At the MS2 level, CoGa₃ (P4₂/mnm, #136) shows a density of states within about 0.4 eV of the Fermi level of 0.312 states/eV per atom.

At the DFT (LDA) level, the neutral S vacancy (VS) (next to 2 Nb and 1 Ta) in Ta₂NbMoS₈ (Pmm2, #25) (24 atoms/cell) shows a density of states within about 0.4 eV of the Fermi level of 0.421 states/eV per atom.

According to DFT (r2SCAN), the neutral Pt vacancy (VPt) (site 2 of 3) in Ca₂HfPt₄Ga₃ (P-4m2, #115) (30 atoms/cell) has a density of states within about 0.4 eV of the Fermi level of 0.500 states/eV per atom.

According to GFN1-xTB (tight binding), the neutral Ge vacancy (VGe) (site 1 of 2) in Ge₂Si₃C₃ (Pm, #6) (32 atoms/cell) (remark: doubtful: it relaxed to a cell whose proportions differ from the given one's by over 8%) has a density of states within about 0.4 eV of the Fermi level of 0.095 states/eV per atom.